Calculated properties

[r2SCAN+rVV10] Si(110) with adsorbed H covering the rest of the surface, gain peak (mostly the Si-H stretch of SiH bonded to three Si) in the infrared difference spectrum (after less before, reacting groups only, field normal to the surface, 20 cm-1 line width) of the step SiH2Cl2(g) → SiH2Cl* + Cl* (at two bonded surface atoms (bare Si and bare Si)), 1.3 nm² surface cell (remark: the product may have lower forms): harmonic normal-mode frequency = 2178 1/cm
[r2SCAN+rVV10] amorphous SiO2 slab bearing 4.1 OH per square nanometer of surface, band of the antisymmetric deformation of CH3 bonded to Si (4 modes per cell) at the reacting site after the step O-H* + SiMe3(NMe2) → O-SiMe2(NMe2)* + CH4, 1.5 nm² surface cell (remark: such values missed their lab check in r2SCAN+rVV10; one small patch, and a learned potential made the glass; noisy force constants; the product may have lower forms): intensity-weighted mean harmonic frequency = 1445 1/cm, harmonic wavenumber ν̃ of the deuterated analogue (D instead of H) = 1042 1/cm